Computed values

Q: What does r²SCAN+rVV10 give for HF-dosed fluorinated α-Al2O3(0001), 15.3 bridging F/nm² before dosing and 5.8 HF/nm² adsorbed (in-plane supercell area: 1.37 nm2) (remark: a rebuilt layer, which a real surface needn't reach)?
A: The VBM of the upper half of the slab vs. vacuum is -7.80 eV and the E_LUMO − E_vac for the upper half of the slab is -1.21 eV.